Pd3Cu2In2 (R-3m), -1% biaxial strain in the (0001) plane by HSEsol => mean atomic volume 15.2 Å³ per atom
BaAl2Zr2O8 (P-3) by PBEsol => elastic-constant Debye temperature T_D 320.7 K
In4BiS3 (I4/mmm), at 6 GPa by LDA => DOS near E_F (about ±0.2 eV) 0.347 states/eV per atom
La2CdZnSb2O2 (P-4m2, tetragonal) by BEEF-vdW => bulk elastic modulus 54 GPa
Ta3NbW2Cu2 (Pmm2, orthorhombic) by HSE12s => computed band gap 0.00 eV
Hg2Ge2PAs3 (P1, triclinic) by SevenNet-l3i5 (machine-learned potential) => mean atomic volume 25.8 Å³ per atom
AgFe2SbTe4 (Aem2, orthorhombic), ε_biax = -1.2% in the (001) plane by PBEsol => first-shell Fe bond distance (max.) 2.533 Å, (001) out-of-plane strain 1.778 %
SnNb3Se6Te2 (P3m1, trigonal), at p = 4.5 GPa by rev-vdW-DF2 => DOS near E_F (about ±0.4 eV) 0.550 states/eV per atom
BaSrCu2S2F2 (P4mm, tetragonal) by vdW-DF2 (remark: without LO-TO splitting) => highest Γ-point phonon frequency 292 cm-1
NaNbWO6 (P-421m, tetragonal) by GW (G0W0@HSE06) => computed minimum direct energy gap 4.349 eV
Mg8Ag6AlSn (I4/mmm, tetragonal) by PET-OMAD-S (machine-learned potential) (remark: doubtful: it relaxed to a cell whose proportions differ from the given one's by over 8%) => enthalpy of formation -0.20 eV per atom
Sc2Hf2Pd9Pt3 (C2/m, monoclinic) by r2SCAN => mass per unit volume 13.07 g cm⁻³, average nearest-neighbour interatomic distance 2.801 Å, cell length a 7.969 Å, unit cell dimension b 7.956 Å, c 8.911 Å, β (conventional cell) 116.5 °
NiOBr (Pmmn, orthorhombic) by LDA => net spin moment 0.00 Bohr magnetons per atom
Cr2InTaO6 (R3, rhombohedral) by r²SCAN-L => net spin moment 0.20 Bohr magnetons per atom
CaAgO2 (P4/mmm, tetragonal) by TPSS => DOS near E_F (about ±0.2 eV) 0.335 states/eV per atom, average Fermi velocity 5.568 10⁵ m/s
In3GaTe4, ultrathin sheet, uniaxial ε = -1.5% along the shortest lattice translation by PET-OMAD-S (machine-learned potential) => strain energy E_s 1.168 meV per atom, uniaxial stress (tension positive) -0.645 N/m